First-principles data

Formula	Symmetry	Case	Theory	Remark	DOS within ~0.2 eV of E_F [states/eV per atom]	Maximum spin magnetic moment on a single atom [Bohr magnetons]
Hf4Mn	Ibam	+1% biaxial strain in the (001) plane, other dimensions held	DFT-PBEsol	doubtful	1.190	0.769